Computed values

According to r2SCAN+rVV10, Mn substituting for In in zinc-blende InAs (space group F-43m) (12.5% Mn) has a total magnetization of the cell of 4 Bohr magnetons and a maximum spin magnetic moment on a single atom of 4.098 Bohr magnetons. At the r²SCAN level, CsRb3Cu2As2 (space group Pm) shows a heat of formation of -0.4 eV atom⁻¹. At the HSE06 level, neutral O at an interstitial site in NaSrGaF6 (space group P312) (relative to the pure elements, supercell of 27 atoms) shows a formation enthalpy of 2.6 eV. At the PBEsol level, a sheet of BiSbTe2Se shows an ionisation energy of 5.3 eV. At the PBEsol level, the (100) facet of ordered Hf0.5Ti0.5B2 (space group I-4m2) (9.5 Å thin film) shows a WF of 4.7 eV. At the PBEsol level, neutral antisite Al on the Ga sublattice in In3Ga2AlSb6 (space group P2) (24-atom host supercell) shows a calculated energy gap between occupied and unoccupied states of 0.026 eV. According to PBEsol, Sc5IrZn4 (space group P4/mmm) has an atomic volume of 18 A^3/atom. According to HSE06, a sheet of Bi2SbGaTe6 (space group Pm) (2 layers) (remark: doubtful) has an ionisation energy of 5.3 eV.